First-principles data

2H-moly disulfide, molybdenum-site germanium (GeMo) by r2SCAN+rVV10 (remark: this charge state isn't settled) → distance from the Ge atom to its nearest neighbour, S (charge 0) 2.41 Å, displacement of the Ge atom from the lattice site (charge 0) 0.03 Å
1T-HfS2 [P-3m1], Ge on S's site by r2SCAN+rVV10 → distance from the Ge atom to its nearest neighbour, S (charge +4) 2.41 Å, displacement of the Ge atom from the lattice site (charge +4) 1.60 Å, distance from the Ge atom to its nearest neighbour, Hf (charge 0) 2.77 Å, displacement of the Ge atom from the lattice site (charge 0) 0.35 Å, distance from the Ge atom to its nearest neighbour, Hf (charge -1) 2.65 Å, displacement of the Ge atom from the lattice site (charge -1) 0.37 Å
wurtzite cadmium monosulfide [P6₃mc, No. 186], sulfur-site germanium (GeS) by HSE06 → distance from the Ge atom to its nearest neighbour, S (charge +4) 2.45 Å, displacement of the Ge atom from the lattice site (charge +4) 2.03 Å, distance from the Ge atom to its nearest neighbour, S (charge +2) 2.49 Å, displacement of the Ge atom from the lattice site (charge +2) 2.41 Å, distance from the Ge atom to its nearest neighbour, Cd (charge +1) 2.79 Å, displacement of the Ge atom from the lattice site (charge +1) 0.02 Å